compound; space group; system; theory; remark; result
gaseous ZrCl3(SMe2); -; name: trichloro(dimethyl sulfide)zirconium; ωB97M-V//ωB97X-D3(BJ); "not checked against measurements; a ground state's spin is unsure"; adiabatic electron affinity 0.95 eV
Sc-substituted wurtzite GaN (45.8% cation-site substitution); -; stress-free, one quasi-random Ga26Sc22N48 cell, lowest unconstrained path found for polarization reversal in 48 formula units; LDA; not checked against measurements; ferroelectric switching barrier 64.7 meV per formula unit
W(110) (clean surface); -; "reaction MoCl5 → MoCl4* + Cl* at a full inhibitor layer of benzaldehyde (bound by benzaldehyde → C7H5O* + ½ H2; 2.0 per nm²), 1.48 nm² cell, gas at 10 Pa"; transition-state theory on r²SCAN+rVV10; "not checked against measurements; an unconfirmed saddle; other bonds change too; the inhibitors move aside, over an unknown barrier; the product can fall back, so it assumes a further step that takes 1 s; with estimated vibrations"; "log10 of net reaction events per site per second at 250 °C, disregarding competing reactions -11.8; log10 of net reaction events per site per second at 400 °C, disregarding competing reactions -9.0; log10 of net reaction events per site per second at 550 °C, disregarding competing reactions -7.8"
reaction H2* + Cl* → HCl* + H* on Al-terminated θ-CuAl2(001) precovered with 9.6 Cl per nm²; -; 1.46 nm² cell; RPBE//rev-vdW-DF2; "the layer has a lower arrangement that the search missed; the barrier may be too high, as the path starts above the reactants' lowest state; the surface itself rearranges; may include a further rebuilding of the surface"; transition-state destabilization relative to the clean surface, both energies referenced to the gas (positive = less stable) 0.97 eV
aluminum nitride; -; B-for-Al substitution complexed with a Si-for-Al substitution (BAl–SiAl), in its lowest form at each charge; DD-r²SCAN; not checked against measurements; "(0/−1) acceptor level above the valence band 5.83 eV; pressure coefficient of the (0/-1) transition level relative to the valence band maximum 17 meV/GPa; pressure coefficient of EC − ε(0/-1) 26 meV/GPa"
rutile germania; P42/mnm; As-for-Ge substitution complexed with a F-for-O substitution (AsGe–FO), charge 0, atom: Ge with 5 O at 1.82 to 1.87 Å and 1 F at 1.94 Å, 1.9 Å from the defect; HSE06 ΔSCF on r²SCAN geometries; such values missed their lab check; EB(Ge 2p) − EB(Ge 2p, perfect crystal) 0.34 eV
bare Al(111); -; O atom (bonded to 3 Al of the surface) of adsorbed atomic O, coverage 0.91 per nm²; RPBE ΔSCF on r²SCAN+rVV10 geometries; not checked against measurements; oxygen 1s core-electron binding energy shift (ΔCEBE) from O bonded to 2 H in gaseous H2O, after addition of the work function of the surface without adsorbate -5.10 eV
stack of α-In2Se3-type In2S3 (fourfold side down), α-In2Se3-type In2S3 (fourfold side up) and α-In2Se3-type In2S3 (fourfold side down) (bottom to top) in AbBcA BcAaB AbBcA stacking; -; sites lettered from the bottom, anions in capitals; LDA; not checked against measurements; "Ev vs. top-surface vacuum level -6.970 eV; E_CBM w.r.t. the vacuum above the top surface -6.274 eV"
Al3Ru2; I4/mmm; O at an interstitial site (O_i), most stable site, O next to 3 Al and 1 Ru; r2SCAN; -; "energy quantum of the softest of the three localised oxygen vibrations with the host held fixed 47 meV; O LVM energy (middle of 3 modes, fixed host) 54 meV; highest O vibrational frequency ħω in the rigid-lattice approximation 90 meV"
O vacancy in the vicinity of the a-Al2O3/a-ZrO2 interface; -; 1.9 Å into the amorphous Al2O3 from interface 1, total charge +1, reaction: H in the O vacancy → the vacancy + H on a nearby anion; r2SCAN; "one path at one site in one model; the reactants have a lower arrangement; not checked against measurements"; ETS − EIS 2.20 eV
Cu(111) (clean surface); -; "reaction Ru(EtCp)2 → C14H17Ru* + H* (by C-H scission; Ru(EtCp)2 = bis(ethylcyclopentadienyl)ruthenium) at a full inhibitor layer of CF3COOH (bound by CF3COOH → C2O2F3* + ½ H2; 6.1 per nm²), less one molecule per cell,, 1.48 nm² cell, gas at 10 Pa"; transition-state theory on rev-vdW-DF2//r²SCAN+rVV10; "not checked against measurements; assumes that the H is carried off; the adsorbed precursor is ionized, so this holds only at about one per cell; with estimated vibrations"; "log10 of net reaction events per site per second at 150 °C, disregarding competing reactions -7.6; log10 of net reaction events per site per second at 250 °C, disregarding competing reactions -6.3; log10 of net reaction events per site per second at 350 °C, disregarding competing reactions -5.3"
silicon; -; substitutional Ga atom complexed with a substitutional In atom (GaSi–InSi), charge -1, spin 1/2, about C3v symmetry, nucleus: Ga with 3 Si at 2.36 to 2.37 Å and 1 In at 2.68 Å, part of the defect and with the most spin; PBEsol on HSE06 geometries; -; Voronoi spin population of the atom 0.225 electrons
α-cristobalite SiO2(101) terminated by 4.9 non-geminal single silanol groups per nm²; -; reaction O-H* + Hf(NEt2)4 → O-Hf(NEt2)3* + HNEt2 (first ligand exchange), 1.63 nm² cell; rev-vdW-DF2//r²SCAN+rVV10; not checked against measurements; "E_ads of the unreacted molecule (negative = bound) -1.06 eV; reaction energy at the most stable site found, from separated reactants to separated products -1.92 eV; ΔE_rxn from the separated reactants to the adsorbed products, prior to desorption -2.01 eV"
amorphous In-Zn-O with In:Zn = 1:5; -; "Zn atom (neighbours O at 1.92, 1.96, 2.05 and 2.11 Å; H at 2.23 Å; nearest metal Zn at 2.97 Å; 2.23 Å from the defect) at interstitial H (charge 0; as H on metal; nearest metals Zn at 1.7 Å, Zn at 2.2 Å, Zn at 2.6 Å, In at 2.6 Å and Zn at 2.6 Å)"; HSE06 on r²SCAN geometries; "a learned potential made the glass; this form is never the stable one in HSE06"; "integrated s spin density within the atom's PAW sphere -0.005 electrons; np↑ − np↓ within the atomic PAW sphere -0.003 electrons; d-orbital spin population in the atom's PAW sphere 0.008 electrons"
interstitial H in amorphous In-Ga-Zn-O with an In:Ga:Zn atomic ratio of 4:1:1; -; -; HISS; "a learned potential made the glass; not checked against measurements"; standard deviation over sites of the lowest single-hop barrier for proton transfer to another O, charge +1 0.26 eV
bare α-Al2O3(0001); -; ordered monolayer of the thiol C6H6S (R-SH → RS* + H*, R = phenyl, H* on a surface anion), 2.56 molecules per nm², 1 per cell; rev-vdW-DF2; "this kind of calculation missed its lab check; such changes were mostly too negative"; work function change upon coating (vacuum level shift, no band bending) -0.51 eV
the reaction cyclo[C(CCH3)CCHCHCH]* → cyclo[C(CCH2)CCHCHCH]* + H* on Si-terminated NiSi2(111); -; -; harmonic transition-state theory on RPBE//rev-vdW-DF2; -; "lg(k_fwd/s⁻¹) at 200 °C 0.4; lg(k_fwd/s⁻¹) at 300 °C 2.5; lg(k_fwd/s⁻¹) at 400 °C 4.0; log10 kb (s⁻¹ per site, unit coverages) at 300 °C 6.5"
interstitial S at the asymmetric 70° grain boundary (10 -6 -4 1)/(8 -6 -2 -9) in hcp Ru; -; site ranked 11 of 76 from the most stable by a learned potential, 0.99 solute atoms per nm²; PBEsol; not checked against measurements; binding energy relative to the solute's most stable bulk Ru site, negative when bound -2.56 eV
the aqueous cleavage of the Si-N bond of Si(OSi(OH)3)(OH)2-NHSiH3 (a cluster model of nitride with silica on it) by OH⁻; -; 3 further explicit waters, etchant at 1 mol/L, associative path; ωB97M-V/C-PCM//B3LYP-D4; "this method missed its lab check; the change with temperature is unreliable; ωB97M-V's Si-N barriers are far below those from measured etch rates"; log10 of the Eyring rate constant per bond (s⁻¹) at 80 °C and 1 M etchant 4.3
gaseous CuO; -; -; PBE0-D3(BJ); -; "dipole moment (magnitude) 4.55 D; HOMO level -6.85 eV; computed E_LUMO − E_HOMO 3.91 eV; zero-point vibrational energy 3.8 kJ/mol; S°(298 K) 235 J/(mol K)"
O⁻ formation from gaseous AsOBr by electron-induced ion-pair dissociation, leaving AsBr⁺; -; -; r²SCAN-D4//ωB97X-D3(BJ); not checked against measurements; 0 K thermochemical threshold energy 12.50 eV
elementary step cyclo-C5* → CCCCC* on the Mo(321) surface; -; ring-C5: a ring of bare carbon atoms; RPBE//rev-vdW-DF2; not checked against measurements; ΔEr (each adsorbed species calculated separately) -1.82 eV
polar orthorhombic (Pca21) ZrO2 with Ge on 12.5% of the cation sites, with the dopants clustered on neighbouring sites; -; stress-free, Zr28Ge4O64 cell; LDA; not checked against measurements; "a lattice parameter 5.243 Å; b 4.965 Å; c-axis length 5.000 Å"
a shorted capacitor of wurtzite AlN (0001) between VN(001) electrodes; -; 8 cation planes thick, rock-salt VN strained to fit the film, abrupt single-domain model, planes counted from the interface that the polarization points away from; r²SCAN+rVV10; "not checked against measurements; the electrode is strained by up to 7.3%; an electrode reconstructed"; "out-of-plane polar off-centering of cations relative to anions in cation plane 7 0.59 Å; out-of-plane polar off-centering of cations relative to anions in cation plane 8 0.59 Å"